* MgLaPt2Al2 (P-3m1): PBEsol formation energy -0.93 eV per atom
* layered perovskite K2NiF4, (001) slab, 13.0 Å thin film: r²SCAN (remark: not the ground state) electron affinity 1.82 eV
* Al2 Au4 Cu1 Mg1 (R-3m), (10-10) slab, 3.9 Å thin film: HSE06 (remark: doubtful: it includes the strain energy of another functional's geometry) surface energy 1.02 J/m²
* La3Te2S (P-3m1), neutral La interstitial, 24-atom cell, from the pure elements: r2SCAN+SOC (remark: doubtful: it includes the strain energy of another functional's geometry) formation energy 3.86 eV
* delta-Al3Ni2 (P-3m1), Co_{Ni} defect, site fraction 1/18: HSE06 density of states within about 0.4 eV of the Fermi level 0.220 states/eV per atom
* Ge1 Rh1 Zr4 (I422), (100) slab, 9.8 Å thin film: HISS+SOC (remark: doubtful: it includes the strain energy of another functional's geometry) surface energy 2.13 J/m²
* Ga2 Sc1 Y2 (P4/mbm), Hg_{Ga} defect, site fraction 1/12: r2SCAN+SOC density of states within about 0.4 eV of the Fermi level 0.899 states/eV per atom
* beta-NaN3, O_{N} defect (4-fold site), site fraction 1/39: AM05 net spin moment of the cell 1 μB, largest spin moment on one atom 0.327 μB
* Au1 Pt2 Sr6 (P-31m), (11-20) slab, 14.8 Å thin film: SOGGA (remark: doubtful: it includes the strain energy of another functional's geometry) surface energy 0.65 J/m²
* Al1 Cs1 Te2 (I4/mcm), (101) slab, 13.9 Å thin film: LDA ionization energy 4.71 eV
* SrRhAs (P213), (001) surface, 13.0 Å film: PBEsol density of states within about 0.2 eV of the Fermi level 0.505 states/eV per atom
* Ag2 Al1 Pd2 (I4/mmm): HSE06 density of states within about 0.2 eV of the Fermi level 0.202 states/eV per atom
* Mg2SSe (I-42d), (110) surface, 6.1 Å film: PBEsol+D3(BJ) ionization energy 6.03 eV
* Ti4W (P21/m), (001) surface, 20.7 Å film: HSE12s computed band gap 0.00 eV
* Hg1 Sn1 Te4 Tl2 (I-42m), (100) slab, 4.2 Å thin film: HSE06 ionization energy 5.46 eV
* Mg1 O4 Ti2 (I41/amd): r²SCAN density of states within about 0.4 eV of the Fermi level 0.588 states/eV per atom